DFT results

crystal & space group & system & functional & remark & result \\
\hline
plutonium monophosphide & Fm$\bar{3}$m, No. 225 & As$_{P}$, substituted fraction x = 1/16 & GGA-PBEsol & - & density of states within about 0.4 eV of the Fermi level 2.874 states/eV per atom; spin polarisation near the Fermi level 94.26 %; net spin moment of the cell 78.59 μB; largest spin moment on one atom 4.519 μB \\
1T-tantalum disulfide & - & Zr$_{Ta}$, x_Zr = 11.1% & vdW-DF2 & - & density of states within about 0.4 eV of the Fermi level 0.556 states/eV per atom \\
V$_{2}$Ru & P$\bar{3}$m1, No. 164 & - & r2SCAN+SOC & doubtful: the average over energy may be far from the value at the Fermi level itself, and can even change the other way & density of states within about 0.4 eV of the Fermi level 0.646 states/eV per atom \\
Hf$_{3}$Zr$_{3}$CN$_{3}$ & Cm, No. 8 & - & r2SCAN+SOC & - & density of states within about 0.4 eV of the Fermi level 0.472 states/eV per atom \\
Ca$_{2}$Cu$_{3}$ZnGa$_{4}$ & P$\bar{4}$m2, No. 115 & - & r2SCAN meta-GGA & - & density of states within about 0.4 eV of the Fermi level 0.402 states/eV per atom \\
Y$_{8}$CTe$_{3}$S$_{3}$ & R$\bar{3}$m, No. 166 & neutral H$_{i}$, 30-atom simulation cell & HSE06 hybrid DFT & - & density of states within about 0.4 eV of the Fermi level 0.324 states/eV per atom \\
Ba$_{4}$IrS$_{6}$ & R$\bar{3}$c, No. 167 & - & DFT-LDA & doubtful: the average over energy may be far from the value at the Fermi level itself, and can even change the other way & density of states within about 0.4 eV of the Fermi level 0.588 states/eV per atom \\
Ca$_{3}$IrNi$_{6}$B$_{2}$ & C2/m, No. 12 & C$_{B}$, substituted fraction x = 1/6 & r2SCAN meta-GGA & - & density of states within about 0.4 eV of the Fermi level 0.483 states/eV per atom \\
TiPdNi4 & F-43m & - & DFT-LDA & - & density of states within about 0.4 eV of the Fermi level 1.154 states/eV per atom \\
HfTa$_{5}$W$_{6}$ & C2/m, No. 12 & neutral Ta$_{W}$ (14-fold site), 24-atom simulation cell & HSEsol & - & density of states within about 0.4 eV of the Fermi level 0.748 states/eV per atom \\
WGeSi & I4mm, No. 107 & neutral Va$_{W}$ (next to 5 Ge and 5 Si), 36-atom simulation cell & BLYP & - & density of states within about 0.4 eV of the Fermi level 0.234 states/eV per atom \\
half-Heusler MgPtSn & - & neutral Va$_{Mg}$, 24-atom simulation cell & mBEEF & - & density of states within about 0.4 eV of the Fermi level 0.450 states/eV per atom \\
Hf$_{3}$Zr$_{3}$GaBi$_{2}$ & P$\bar{6}$2m, No. 189 & - & LAK & - & density of states within about 0.4 eV of the Fermi level 0.375 states/eV per atom \\
Zr$_{6}$PtSb$_{2}$ & P31m, No. 157 & Ga$_{Sb}$, substituted fraction x = 1/12 & HSE06 hybrid DFT & - & density of states within about 0.4 eV of the Fermi level 0.528 states/eV per atom \\
Mg$_{6}$MnFeO$_{8}$ & P4/mmm, No. 123 & S$_{O}$ (next to 6 Mg), substituted fraction x = 1/16 & r2SCAN meta-GGA & doubtful & density of states within about 0.4 eV of the Fermi level 0.054 states/eV per atom \\
ordered Hf$_{0.5}$Zr$_{0.5}$TiAs & I4mm, No. 107 & neutral Va$_{Hf}$, 30-atom simulation cell & r2SCAN+SOC & - & density of states within about 0.4 eV of the Fermi level 0.644 states/eV per atom \\
Pd$_{6}$SnBi$_{2}$ & Cm, No. 8 & - & GGA-PBEsol & - & density of states within about 0.4 eV of the Fermi level 0.394 states/eV per atom \\
B2 CaPd & - & - & GGA-PBEsol & - & density of states within about 0.4 eV of the Fermi level 0.377 states/eV per atom \\
Zr5Ni4Al & P4/m & - & r2SCAN+rVV10 & - & density of states within about 0.4 eV of the Fermi level 0.712 states/eV per atom \\
ErPd3S4 & #223 & neutral native palladium interstitial, 32-atom host supercell & MGGAC & - & density of states within about 0.4 eV of the Fermi level 0.464 states/eV per atom; spin polarisation near the Fermi level -44.77 %; net spin moment of the cell 11.36 μB; largest spin moment on one atom 2.838 μB \\
NiAs-type SnCu & P63/mmc & - & mBEEF & - & density of states within about 0.4 eV of the Fermi level 0.331 states/eV per atom \\
BaTeSe & Imm2 & neutral Se vacancy (next to 2 Te), 36-atom cell & HSE06 hybrid DFT & - & density of states within about 0.4 eV of the Fermi level 0.132 states/eV per atom \\
MoPt$_{3}$ & P6$_{3}$/mmc, No. 194 & - & PBEsol+SOC & - & density of states within about 0.4 eV of the Fermi level 0.832 states/eV per atom \\
BaMg$_{2}$ & P6$_{3}$/mmc, No. 194 & - & vdW-DF3-opt2 & - & density of states within about 0.4 eV of the Fermi level 0.856 states/eV per atom \\